{"formula": "Pd₃MnLa₂Sb₄", "sg": "P-4m2, no. 115", "xc": "r²SCAN", "sizes of spin moments (with spin-orbit coupling, Mn) [μB]": 4.00}
{"formula": "Ir₂Ni₂Y₂P₃", "sg": "I-4m2, no. 119", "xc": "r²SCAN", "nearest neighbours (Ni–P) [Å]": 2.16, "nearest neighbours (Ir–P) [Å]": 2.44, "nearest neighbours (Y–P) [Å]": 2.94}
{"formula": "IrRu₂ScC", "sg": "P4/mmm, no. 123", "case": "99Ru Mössbauer effect", "xc": "r²SCAN", "isomer shift against Ru metal (Ru) [mm/s]": -0.37, "quadrupole coupling (Ru) [mm/s]": 0.26, "field gradient Vzz (Ru) [×10²¹ V/m²]": 3.42, "field gradient's asymmetry (Ru)": 0.03}
{"formula": "CsRb3Hg2Pb2", "sg": "Pm", "xc": "r²SCAN shifted to the HSE06 gap", "calculated onset above band gap [eV]": 0.18, "onset of direct absorption at 10 per μm [eV]": 1.32, "direct absorption at 589 nm [per μm]": 80, "efficiency of an ideal solar cell 0.5 μm thick by direct absorption [%]": 13.0}